Simulation summary

[SevenNet-0 (machine-learned potential)] monoclinic CaZrGeO5 (C2/c): E_form = -2.75 eV atom⁻¹
[PBEsol] monoclinic Sb2SO6 (C2/c): E_form = -1.36 eV atom⁻¹
[r²SCAN+rVV10] tetragonal ScZrO (P4/nmm): E_form = -2.15 eV atom⁻¹
[HSE06] reidite (ZrSiO4) (I41/a) (remark: doubtful: it includes the strain energy of another functional's geometry): E_form = -3.26 eV atom⁻¹ [measured: ZrSiO4 (zircon, I41/amd): formation enthalpy = -2033.4 kJ/mol (298 K)]
[SG4] Cd2ZrN2 (P-3m1): E_form = -0.55 eV atom⁻¹
[r²SCAN] Sn2ZnO3 (C2/m): E_form = -1.12 eV atom⁻¹
[SevenNet-l3i5 (machine-learned potential)] CrVO4-type InPO4 (Cmcm) (remark: doubtful: it relaxed to a cell whose proportions differ from the given one's by over 8%): E_form = -1.98 eV atom⁻¹
[HSE06] rhombohedral CsPbBr3 (R-3c): E_form = -1.46 eV atom⁻¹
[HSE06] rhombohedral Ba3V2O8 (R-3m): E_form = -2.98 eV atom⁻¹
[vdW-DF-cx] VWS4 (Amm2): E_form = -1.07 eV atom⁻¹
[r²SCAN] tetragonal Au2HgGeTe4 (I-42m): E_form = -0.07 eV atom⁻¹
[r²SCAN] monoclinic BaAuO2 (C2/m): E_form = -1.63 eV atom⁻¹
[r²SCAN+D3(BJ)] rhombohedral La6MoO12 (R-3) (remark: doubtful: it includes the strain energy of another functional's geometry): E_form = -3.47 eV atom⁻¹
[r²SCAN+SOC] rhombohedral Na3HgF6 (R3): E_form = -2.27 eV atom⁻¹
[PET-OMAD-S (machine-learned potential)] L12 ZrPt3 (Pm-3m): E_form = -1.05 eV atom⁻¹ [measured: ZrPt3 (P63/mmc): formation enthalpy = -552 kJ/mol (298 K)]
[HSE06] tetragonal TaPt4 (I4/m): E_form = -0.69 eV atom⁻¹